Simulation summary

nickel disilicide (space group Fm3̄m, cubic), Y dissolved, element-rich limits at μi = μi(pure element) or where a vacancy formation energy reaches zero, other compounds neglected
functional: optB86b-vdW on r2SCAN geometries
remark: the same calculation in r2SCAN missed its lab check; this route is in doubt
equilibrium activation energy Q for diffusion via Ni vacancies in the Ni-rich limit, measured from its lowest-energy site: 6.71 eV
activation energy for Ni-vacancy-mediated diffusion at equilibrium under Si-rich conditions, referenced to the most stable site: 4.25 eV

trinickel silicide (space group Pm3̄m, cubic), W dissolved, element-rich limits at μi = μi(pure element) or where a vacancy formation energy reaches zero, other compounds neglected
functional: r²SCAN
remark: this method missed its lab check; this route is in doubt
equilibrium activation energy Q for diffusion via Ni vacancies in the Ni-rich limit, measured from its lowest-energy site: 4.18 eV
activation energy for Ni-vacancy-mediated diffusion at equilibrium under Si-rich conditions, referenced to the most stable site: 1.75 eV